{"compound": "surface decomposition of CH₃OH* to CH₃O* + H* on the Al termination of RuAl(100)", "method": "rev-vdW-DF2", "remark": "this method missed its lab check", "activation barrier from the adsorbed reactant [eV]": 0.32, "energy of the transition state relative to the gas-phase reactant [eV]": -0.45}
{"compound": "Cl substituting for Si at the metastable form of the coincidence interface of tetragonal MoSi2(110) with O-terminated α-quartz SiO2(0001)", "system": "one solute atom per 1.59 nm², matched at 9:7 surface cells, rotated by 19°, SiO2 strained by 4.4% and 4%", "method": "r²SCAN", "remark": "this method missed its lab check; an idealized interface, with no sites tried inside the SiO2; the partner has distorted; the clean interface may be only metastable; the host has moments that may be an artifact; the conductor would break within itself first; the fracture surfaces are metastable; the bare oxygen-rich face may have a lower form", "Rice-Wang change in the work of separation per solute atom (negative if embrittling) (solute on the MoSi2 fracture surface) [eV]": -2.30, "change in the work of separation per area (solute on the MoSi2 fracture surface) [J/m²]": -0.23}
{"compound": "Pbcn-phase Hf₀.₅Zr₀.₅O₂ with Ga and Ta substituting 3.12% and 3.12% of the cations, respectively", "system": "stress-free, one quasi-random Hf15Zr15GaTaO64 cell", "method": "r2SCAN+rVV10", "remark": "not checked against measurements", "shortest edge of the pseudocubic cell [Å]": 4.939, "middle edge of the pseudocubic cell [Å]": 5.184, "longest edge of the pseudocubic cell [Å]": 5.668}
{"compound": "reaction Al(CH3)(Cp)* → Al(Cp)* + CH3* on Al-terminated Al3Ta(110)", "method": "rev-vdW-DF2", "Al-C distance in the transition state (breaking bond) [Å]": 3.65, "magnitude of the transition state's imaginary frequency (rigid slab) [cm-1]": 76, "zero-point correction to the forward barrier [eV]": -0.04}